According to r2SCAN with HSE06's shift, Ge31Sb13Se56 glass (remark: a learned potential made the glass) has a refractive index at 1550 nm of 3.116.
According to r²SCAN, Si0.53Mg0.39B0.08O1.241N0.219 glass (remark: a learned potential made the glass) has a low-frequency dielectric constant of 6.93.